r²SCAN+rVV10 gives K3Pt2S4 (Cmcm) a states at the Fermi level of 0.41 per eV per atom.
DFT-r2SCAN predicts that ScHf3Fe4 (R-3m) has a states at the Fermi level of 0.25 per eV per atom.
DFT-r2SCAN gives Co5MnTi2B2 (P4/mbm, No. 127) a states at the Fermi level of 0.32 per eV per atom.
DFT-r2SCAN predicts that Zn2Pd9Ta (P4/mmm, No. 123) has a states at the Fermi level of 0.66 per eV per atom.
DFT-r2SCAN gives Al3Ga4 (P63/m, No. 176) a states at the Fermi level of 0.36 per eV per atom.
DFT-r2SCAN predicts that PaCrTl2S4 (P2/m, No. 10) has a states at the Fermi level of 0.27 per eV per atom.
r²SCAN+rVV10 predicts that Bi2Ge3Te6 (R3m) has a states at the Fermi level of 0.095 per eV per atom.
DFT-r2SCAN predicts that Ga4Zn4Ca3 (Immm, No. 71) has a states at the Fermi level of 0.40 per eV per atom.
r²SCAN+rVV10 predicts that Bi3SnY4 (Pm-3m, No. 221) has a states at the Fermi level of 0.28 per eV per atom.
DFT-r2SCAN predicts that NiMg3Sc4 (P4/mmm, No. 123) has a states at the Fermi level of 0.78 per eV per atom.
r²SCAN+rVV10 predicts that Y6As2Te3S (C2/m, No. 12) has a states at the Fermi level of 0.33 per eV per atom.
DFT-r2SCAN predicts that Sn3AlMg4Sr2 (P-4m2, No. 115) has a states at the Fermi level of 0.27 per eV per atom.
DFT-r2SCAN predicts that Zn6AuCu (P-1, No. 2) has a states at the Fermi level of 0.23 per eV per atom.
r²SCAN+U predicts that Ti10O13 (C2/m, No. 12) has a states at the Fermi level of 0.089 per eV per atom.
DFT-r2SCAN gives CuPd3Sr4 (Pmm2, No. 25) a states at the Fermi level of 0.35 per eV per atom.
DFT-r2SCAN gives NiTi2As (P21/m, No. 11) a states at the Fermi level of 0.67 per eV per atom.
DFT-r2SCAN predicts that Al3Zn3Sc2 (Pm, No. 6) has a states at the Fermi level of 0.43 per eV per atom.
DFT-r2SCAN gives Ga5Ag4Ca2 (Immm, No. 71) a states at the Fermi level of 0.33 per eV per atom.
DFT-r2SCAN gives Co2FeHf4 (R-3m, No. 166) a states at the Fermi level of 0.57 per eV per atom.
DFT-r2SCAN gives ordered Zr0.25Ti0.75Sb (R3, No. 146) a states at the Fermi level of 0.51 per eV per atom.
DFT-r2SCAN gives Ti4Pd3Cu4 (Immm) a states at the Fermi level of 0.63 per eV per atom.
DFT-r2SCAN predicts that Ru2MoGa (Fm-3m) has a states at the Fermi level of 0.54 per eV per atom.
DFT-r2SCAN predicts that MnZr4N2 (Cmcm, No. 63) has a states at the Fermi level of 0.43 per eV per atom.
r²SCAN+rVV10 predicts that SnIn2LaTe4 (P2/m, No. 10) has a states at the Fermi level of 0.51 per eV per atom.
r²SCAN+rVV10 predicts that PdSrBa (P3m1, No. 156) has a states at the Fermi level of 0.39 per eV per atom.
DFT-r2SCAN predicts that Co3PtAl4 (P4/mmm) has a states at the Fermi level of 0.22 per eV per atom.
DFT-r2SCAN gives Sn2V3Nb3 (Pmm2, No. 25) a states at the Fermi level of 0.94 per eV per atom.
DFT-r2SCAN gives Au8Ni4Ba (I4/mmm, No. 139) a states at the Fermi level of 0.54 per eV per atom.
DFT-r2SCAN gives Pt2Hf2Sr (I4/mmm, No. 139) a states at the Fermi level of 0.55 per eV per atom.
DFT-r2SCAN predicts that YSc3Pd4 (P4/mmm) has a states at the Fermi level of 0.59 per eV per atom.
DFT-r2SCAN predicts that Au13Mg3 (P4mm, No. 99) has a states at the Fermi level of 0.25 per eV per atom.
DFT-r2SCAN gives Y3Ni6Ge2 (Im-3m) a states at the Fermi level of 0.30 per eV per atom.